Computed values

Calculations on Mn3Fe2Ge3O12 in Ia-3d with r2SCAN+U yield a heat of formation of -1.91 eV/atom.